Simulation summary

[GGA-PBEsol] TaW5Mo (Fmm2), (010) surface, 11.2 Å film: E_surf = 3.4 J/m^2
[HISS] rhombohedral LiIrF6(10-10) surface (R-3), 4.5 Å film: max. atomic spin moment m_s = 1.156 Bohr magnetons
[r2SCAN meta-GGA] monoclinic YInI6 (C2), nanosheet, 3 layers: IP = 6.7 eV
[DFT-LDA] CaNi4Sn2 (I4/mcm), (101) surface, 8.1 Å film (remark: doubtful: it includes the strain energy of another functional's geometry): E_surf = 1.5 J/m^2